First-principles data

crystal; space group; functional; result
Hg3Cd3Sb2Br6; P-3m1; r²SCAN+rVV10; "calculated lowest direct bandgap 1.79 eV; calculated band gap with SOC 1.71 eV"
SrIn2UBr8; P-1; HSE06 hybrid DFT; calculated lowest direct bandgap 2.18 eV